formula; system; theory; remark; nuclear quadrupole interaction constant C_Q(¹¹⁵In) [MHz]
a-InGaZnO₄ model prepared by cooling at 270 K/ps; In atom (bonded to 5 O at 2.09 to 2.19 Å), pristine structure from quench run 5; LAK on r2SCAN geometries; "such values missed their lab check, which had only other elements; a learned potential made the glass; the sign means little, as η is near 1"; -188